Relaxed structures from a DFT study of the gas-phase ligand exchange MoO2I2 + TiCl4 → MoO2ClI + TiCl3I

They can include metastable forms and fragments. Learned potentials proposed many of the starting structures.

The products' complex (4 Cl, 2 I, 1 Mo, 2 O and 1 Ti atoms, singlet), relaxed in ωB97X-D3(BJ):
10
pbc="F F F"
Mo 0.067 -1.223 -0.878
I 0.267 1.357 -1.832
I -2.083 -1.168 -2.379
O 1.129 -2.016 -1.831
O 1.079 -0.351 0.346
Ti 0.348 1.236 1.027
Cl -0.858 -2.742 0.497
Cl 0.895 3.355 0.966
Cl 0.939 0.77 3.068
Cl -1.783 0.782 1.015

An intermediate (4 Cl, 2 I, 1 Mo, 2 O and 1 Ti atoms, singlet), relaxed in ωB97X-D3(BJ):
10
pbc="F F F"
Mo -0.305 -1.076 -1.59
I -2.627 -0.763 -2.757
I 1.294 -1.43 0.626
O 0.719 -0.102 -2.449
O 0.017 -2.65 -2.023
Ti 0.39 0.939 1.623
Cl -1.472 0.162 0.264
Cl 1.125 2.431 0.276
Cl -1.119 1.797 2.93
Cl 1.979 0.693 3.1
